First-principles data

Compound & Case & Method & Remark & Stable charge state at the VBM of Si0.5Ge0.5 [e] & Equilibrium charge state with EF at the conduction band edge of Si0.5Ge0.5 [e] \\
\hline
interstitial H near the interface of SiO2 on relaxed Si0.5Ge0.5(001) & 0.3 Å into the Si0.5Ge0.5 from interface 1, bonded to 2 Si at charge +1, bonded to 1 Si at charge -1 & TASK & one site in one model; shallow levels aren't counted & 1 & -1 \\